First-principles data

formula; symmetry; case; theory; remark; result; measured
Cd2O4Sn(100) slab; C2/m; 10.0 Å film; LDA; -; surface energy σ 0.83 J/m²; -
Cl6HfRb2; -; thin film exposing the (10-11) face, about 12 Å thick ({111} on the underlying cubic axes), with Tl for the outermost Rb; HSE; -; electron affinity (EA) 3.00 eV; -
3R-NbSe2; R3m; -; r²SCAN+D3(BJ); -; density of states N(E) averaged over approximately E_F ± 0.4 eV 0.711 states/eV per atom; -
AuCa2Sr2; C2/m; point defect Ba_Sr, 1 in 12; r²SCAN; doubtful: the cells may differ in a second way, such as a distortion that only some of them made, so their differences needn't come from the stated change; substitution energy E_sub 0.00 eV; -
A15 Nb3Rh; -; -; r²SCAN+SOC; -; density of states N(E) averaged over approximately E_F ± 0.4 eV 0.818 states/eV per atom; -
CuAl2-type AgIn2; -; point defect Cd_Ag, 12.5% Cd; PBEsol+SOC; -; density of states N(E) averaged over approximately E_F ± 0.4 eV 0.381 states/eV per atom; -
MoS5SeTa2; Cm; two-dimensional crystal, 1 layer; rVV10; -; formation energy per atom -0.92 eV atom⁻¹; -
NiSn3Sr; I4mm; point defect Zr_Sr, 1 in 5; HSE; -; substitution energy E_sub 2.14 eV; -
CuBiSe2; Pnma; -; MS-B86bl; doubtful: it includes the strain energy of another functional's geometry; formation energy per atom -0.16 eV atom⁻¹; CuBiSe2 (phase not stated): formation enthalpy -105.9 kJ/mol, or -0.2744 eV/atom (298 K, EMF)
Pt2Rh2Ti3; C2/m; -; r²SCAN; -; density of states N(E) averaged over approximately E_F ± 0.2 eV 0.713 states/eV per atom; -
CuMo7N8; Aem2; middle pair; vdW-DF3-opt1; doubtful: the cells may differ in a second way, such as a distortion that only some of them made, so their differences needn't come from the stated change; density of states N(E) averaged over approximately E_F ± 0.4 eV 0.395 states/eV per atom; -
ZrTe5; Cmcm; Pd substituting for Zr, 25% Pd; r²SCAN; -; calculated energy of the lowest unoccupied state relative to the highest occupied state 0.000 eV; -
PSb2Y3; I4/mmm; -; PET-OMAD-S (machine-learned potential); -; "arithmetic mean of the Voigt and Reuss shear moduli 41.15 GPa; VRH Young's modulus 103.0 GPa; elastic modulus C11 118.2 GPa; elastic modulus C12 67.02 GPa; elastic modulus C13 19.27 GPa; elastic modulus C33 173.1 GPa"; -
LuCuO2; R-3m; -; MACE-MPA-0 (machine-learned potential); -; "elastic modulus C44 21.40 GPa; Hill-averaged Poisson ratio 0.352"; -
Ni2Sc; Fd-3m; point defect Zn_Ni, 6.25% Zn; r²SCAN; -; density of states N(E) averaged over approximately E_F ± 0.4 eV 0.724 states/eV per atom; -
MgSe2Te4Zn5; P3m1; point defect Se_Te⁰ (site 4 of 4), 36-atom cell, from the pure elements; LDA; doubtful: it includes the strain energy of another functional's geometry; E_f -0.51 eV; -
AsP; R-3m; two-dimensional crystal, 2 layers; rVV10; -; cleavage energy E_cl 0.47 J/m²; -
Cu2P2Sn(11-20) slab; P-3m1; 3.8 Å film; HSE; doubtful: it includes the strain energy of another functional's geometry; surface energy σ 0.58 J/m²; -
CsKNa2Te2(10-10) slab; P-3m1; 9.3 Å film; HSE12; -; calculated band gap 2.19 eV; -
As2LaMg2; P-3m1; -; LDA; -; density of states N(E) averaged over approximately E_F ± 0.4 eV 0.389 states/eV per atom; -
PbSe5Sr4; I4/m; -; r²SCAN; -; direction-averaged hole mass m_h (harmonic mean) 0.408 mₑ; -
Ag2BaS2SeSnTe; P1; -; mBEEF; -; calculated band gap 0.77 eV; -
ZrTe; P-6m2; Ca substituting for Zr, 5.56% Ca; v2-sregTM; -; density of states N(E) averaged over approximately E_F ± 0.4 eV 0.428 states/eV per atom; -
Ba2CuGa7; Cmm2; -; BEEF-vdW; doubtful; density of states N(E) averaged over approximately E_F ± 0.4 eV 0.357 states/eV per atom; -